{"formula": "periodic (111) heterostructure of alternating BaTiO3 and BaSnO3 perovskite layers", "case": "2 and 2 cation planes in turn, stress-free", "xc": "LDA", "remark": "not checked against measurements", "E − 0.5 E(perovskite BaTiO3) − 0.5 E(perovskite BaSnO3) [meV per formula unit]": -4.8}